Task: estimate the HSE06 hybrid DFT result for Pb6S3SeTe2 [C2/m].
Answer: cell volume per atom 29.5 Å^3/atom

Task: estimate the r2SCAN meta-GGA result for Hf2GeAs3 [P-4m2].
Answer: cell volume per atom 18.6 Å^3/atom